ordered Mg0.2Cd0.8O [C2/m] | HSE06 hybrid DFT | computed energy gap 1.49 eV
SnSi2O6 [C2/c] | HSE06 hybrid DFT | computed energy gap 4.97 eV
C3S2 [Cmce] | r2SCAN+rVV10 | computed energy gap 1.92 eV
ordered Mg0.8Cd0.2Te [P2_1] | HSE06 hybrid DFT | computed energy gap 2.99 eV
NaAg2Al3F12 [Cmcm] | HSE06 hybrid DFT | computed energy gap 4.80 eV
K2SnCl4·H2O [Pnma] | HSE06 hybrid DFT | computed energy gap 4.57 eV
GaAsO4 [I4_1md] | HSE06 hybrid DFT | computed energy gap 2.38 eV
Cs2CuVSe4 [Fddd] | HSE06 hybrid DFT | computed energy gap 1.97 eV
BiCu2SbSe4 [Pmn2_1] | r2SCAN+D4 | computed energy gap 0.65 eV
Cs2InGaF6 [R3] | r2SCAN+rVV10 | computed energy gap 4.52 eV
V3Ni9Cu2 [Cmmm] | HSE06 hybrid DFT | computed energy gap 0.00 eV
In32BiP31 [P-43m] | HSE06 hybrid DFT | computed energy gap 1.24 eV
HoCoC2 [Amm2] | r2SCAN meta-GGA (remark: 4f levels left out) | computed energy gap 0.00 eV
Sr4RuO6 [R-3c] | HSE06 hybrid DFT | computed energy gap 1.94 eV
Co2Cr3O12 [Pbcn] | HSE06 hybrid DFT | computed energy gap 2.78 eV
Cs3(SH)2(SeH) [P-1] | HSE06 hybrid DFT | computed energy gap 3.94 eV